Computed values

PET-OMAD-S+D3(BJ) (machine-learned potential) run on HfS₄Se₂Sn₂ (Cm) finished: formation energy = -0.82 eV/atom
HSE06 run on Al4Ga4P3As4Sb (Pm) finished: highest zone-centre vibration of the computed cell = 439.8 cm⁻¹, energy of mixing from Ga8P3As4Sb and Al8P3As4Sb in the Pm structure = 3.178 meV/atom
HSE06 run on Al₄NiSi (P4/mmm) finished: formation energy = -0.26 eV/atom
PBEsol+D3(BJ)-ATM run on KNaYScTe4 (P2/m) finished: bulk modulus = 37 GPa